formula; space group; case; functional; E_surf [J/m2]
AgSnCrSe3; Cmcm; (110) surface, 10.8 Å film; r2SCAN meta-GGA; 0.5